* Co2Pt3Pd2 (C2/m), spins alternating (010) planes: r2SCAN (remark: doubtful: the cell isn't fully relaxed) density of states within about 0.4 eV of the Fermi level 1.103 states/eV per atom, largest spin moment on one atom 2.243 μB
* Ba5Mg (P-62m): HSE06 volume 58 Å³/atom
* ZrGeO4 (P4/nbm): r2SCAN mean electron effective mass 1.20 m_e
* Mn3WO6 (R-3), -1.5% uniaxial strain along [11-20]: r2SCAN (remark: not the ground state) net magnetic moment 1.5 μB/atom